Hf3S3Se2Te, neutral S on the Se site (site 1 of 2) in a sheet, supercell size: 27 atoms, reference: pure elements by WC (remark: doubtful: it includes the strain energy of another functional's geometry) => formation energy -0.48 eV
MgZr2Pt (space group P4mm, #99), neutral Zr vacancy defect (13-fold site), 32-atom simulation cell by GGA-PBEsol => density of states within about 0.4 eV of the Fermi level 0.642 states/eV per atom
RhPd3Te6 (space group R3), Br substituting for Te (site 2 of 2), 1 in 18 by MS-PBEl => density of states within about 0.4 eV of the Fermi level 0.503 states/eV per atom
RbMgSb (space group P4/nmm), (100) surface, 17.0 Å film by WC (remark: doubtful: it includes the strain energy of another functional's geometry) => surface energy 0.47 J/m2
orthorhombic NiGe (space group Pnma), (110) surface, 7.2 Å film by GGA-PBEsol => mean distance to the nearest neighbour 2.286 Å, distance between the film's outermost nuclei 6.432 Å, shortest distance between two atoms 2.245 Å
AsP (space group P21/m, #11), sheet, 4-layer-thick film by r2SCAN+D3(BJ) => cleavage energy 0.32 J/m2
CoGa4Al (space group I4/mcm), neutral Ga-on-Al antisite, 24-atom cell, from the pure elements by HSE (remark: doubtful: it includes the strain energy of another functional's geometry) => formation energy 0.21 eV
Zn3SSeTe (space group Imm2), Cl substituting for Se, 1 in 5 by HSE (remark: doubtful: it includes the strain energy of another functional's geometry) => substitution energy 1.72 eV